{"formula": "baddeleyite-type HfO2", "case": "Cu at an interstitial site neighboring a Sn-on-Hf substitution, charge 0, spin 1/2, about C1 symmetry, nucleus: O with 1 Cu at 2.03 Å and 3 Hf at 2.12 to 2.18 Å, 2.58 Å from the atom with the most spin", "xc": "r2SCAN on HSE06 geometries", "remark": "this charge is never the stable one", "eQV_zz/h at the ¹⁷O nucleus [MHz]": -2.38, "Voronoi spin population of the atom [electrons]": 0.094}
{"formula": "Hf", "sg": "P63/mmc", "case": "F hopping between interstitial positions, highest-D direction, near-isotropic, exposed to HF and H2 each at 1 bar, Henrian behavior and no compound precipitation assumed", "xc": "r2SCAN+rVV10 + harmonic transition-state theory on rescaled r2SCAN geometries and vibrations", "remark": "not checked against measurements; beyond the dilute limit, so only a formal value", "log₁₀ of the permeability Φ (atoms m⁻¹ s⁻¹) at 100 °C": 14.1, "log₁₀ of the permeability Φ (atoms m⁻¹ s⁻¹) at 400 °C": 15.8, "log₁₀ of the permeability Φ (atoms m⁻¹ s⁻¹) at 800 °C": 16.6}